Task: estimate the ωB97X-D3(BJ) result for the vapor-phase conversion of Ru(CO)₄ into RuHF(CO)₄ via HF oxidative addition.
Answer: r(F···H) in the product (cleaved bond) 2.54 Å, Mayer bond order (MBO) of the cleaved F–H bond in the product 0.00, Ru–F internuclear separation for the product's new bond 2.01 Å, Mayer bond order of the product's new ruthenium–fluorine bond 0.67, Ru–H internuclear separation for the product's new bond 1.61 Å and Mayer bond order of the product's new ruthenium–hydrogen bond 0.83

Task: estimate the ωB97X-D3(BJ) result for the gas-phase oxidative addition Rh(C2H4)Cp + HF → RhH(C2H4)CpF.
Answer: r(F···H) in the product (cleaved bond) 2.34 Å, Mayer bond order (MBO) of the cleaved F–H bond in the product 0.00, Rh–F internuclear separation for the product's new bond 1.97 Å, Mayer bond order of the product's new rhodium–fluorine bond 0.62, Rh–H internuclear separation for the product's new bond 1.53 Å and Mayer bond order of the product's new rhodium–hydrogen bond 0.82